Simulation summary

formula  functional  interface separation energy [J m⁻²]  d_min (film–substrate) [Å]  interface dipole potential step ΔV [eV]
Bi2MgO6 (110) [P4_2/mnm]/CaF2 (110) [Fm-3m] stack  r²SCAN+rVV10  0.912  2.10  2.19